Calculated properties

formula  system  functional  remark  result
amorphous In-Ga-Zn oxide (In:Ga:Zn = 3:1:2)  In atom (bonded to 6 O at 2.07 to 2.39 Å), defect-free, quenched sample 5  LAK on r2SCAN geometries  such values missed their lab check, which had only other elements; a learned potential made the glass  ¹¹⁵In nuclear quadrupole coupling constant (C_Q) -226 MHz
gaseous GeH(OMe)3  name: trimethoxygermane  ωB97M-V//ωB97X-D3(BJ)  not checked against measurements; the ion is at best metastable  EA_adiab -0.26 eV; anion VDE 1.88 eV
Ba-substituted polar orthorhombic ZrO2 with Ba on 6.25% of cation sites and 3.12% of the O sites vacant to compensate it  (001) film, 0% epitaxial strain, one Zr30Ba2O62 SQS supercell  r2SCAN+rVV10  -  mean qB(Ba) 1.54 e; mean qB(Zr) 2.68 e; mean qB(O) -1.34 e
InGaZnO4 in a low-density amorphous state at 5.53 g/cm³  Ga atom (bonded to 5 O at 1.86 to 2.23 Å), non-defective cell, melt-quench realization 2  LAK on r2SCAN geometries  such values missed their lab check; a learned potential made the glass; the sign means little, as η is near 1  gallium-71 quadrupolar coupling C_Q -14.5 MHz
the gas-phase dissociative ionization e⁻ + SnHCl2 → SnHCl + Cl⁺ + 2 e⁻  -  B2GP-PLYP-D3(BJ)//ωB97X-D3(BJ)  not checked against measurements  thermodynamic threshold (T = 0 K) 15.26 eV
surface reaction SiC(CH3)(NCH3)2(ads) → Me-amd(ads) + Si(ads) on Ru(10-11)  Me-amd: N,N'-dimethylacetamidinate  r2SCAN+rVV10//rev-vdW-DF2  not checked against measurements  ΔrE for separately adsorbed species -1.53 eV
amorphous phase of In-Ga-Zn-O with 1:2:1 cation stoichiometry  O atom (neighbours Ga at 1.81 Å (which has 3 O), In at 2.07 Å (5 O), Zn at 2.07 Å (4 O); 4.4 Å from the defect) at an O vacancy holding one H (charge 0; as H on metal; the missing O was bonded to 1 In, 1 Ga and 1 Zn; nearest metals Ga at 1.8 Å, In at 2.1 Å, Zn at 2.5 Å, Ga at 2.9 Å and Zn at 3.1 Å)  LAK on r2SCAN geometries  a learned potential made the glass; it may ionize in a larger cell; this form is never the stable one in HSE06  s-projected atomic spin population (PAW sphere) 0.004 electrons; p-projected spin density integrated over the atomic PAW sphere 0.051 electrons
amorphous phase of In-Ga-Zn-O with 1:4:1 cation stoichiometry  O atom (bonded to 3 Ga; 3.75 Å from the defect) at interstitial H (charge +1; as a hydroxyl; nearest metals Ga at 2.5 Å, Ga at 2.5 Å, Ga at 2.7 Å, Ga at 2.7 Å and Ga at 2.8 Å)  HSE06 on r2SCAN geometries  such values missed their lab check; a learned potential made the glass  nuclear quadrupole coupling constant C_Q of ¹⁷O 4.77 MHz
(100)-oriented Si (2×1 reconstruction, starting termination of one H per dimer atom, subsequent HF uptake of 0.8 nm⁻²)  recoil ejection of SiHF from the surface, surface-normal impulse toward the vacuum on all of SiHF, linked to the slab by 2 Si–Si bonds, its Si located 1.34 Å below the uppermost atom, 1.18 nm² cell at 0 K  r2SCAN molecular dynamics  not checked against measurements  outward translational energy of desorbed SiHF (estimated, 6.135 eV recoil) 0.09 eV; outward translational energy of desorbed SiHF (estimated, 6.551 eV recoil) 0.78 eV
gas-phase reaction Mg(OiPr)2 → Mg(OH)(OiPr) + propene  -  r2SCAN-D4//PBE0-D3(BJ)  not checked against measurements  single-step barrier height in enthalpy at 298 K 248.9 kJ mol⁻¹
wurtzite GaN alloyed with La at 16.7% of the cation sites  (0001) film biaxially strained by +3%, one Ga40La8N48 SQS, P reversal in 48 f.u., lowest path found, path unconstrained  r2SCAN+rVV10  -  cell volume per cation at the saddle point 26.77 Å^3; (c/a)_TS 1.556; calculated band gap Eg (at the transition state) 1.41 eV
amorphous SiO2 with 4.1 OH/nm²  reaction O-H* + Si3H8 → O-SiH(SiH3)2* + H2, surface cell area 1.45 nm², p = 10 Pa  transition-state theory on ωB97M-V//r2SCAN+rVV10  r2SCAN+rVV10 missed its lab check on sticking probabilities; one patch of a glass that a learned potential made; the slab has a lower form  common logarithm of the net per-site reaction rate in s⁻¹ at 150 °C, competition from other reactions ignored -14.4; common logarithm of the net per-site reaction rate in s⁻¹ at 250 °C, competition from other reactions ignored -11.9; common logarithm of the net per-site reaction rate in s⁻¹ at 350 °C, competition from other reactions ignored -10.2; common logarithm of the net per-site reaction rate in s⁻¹ at 450 °C, competition from other reactions ignored -8.9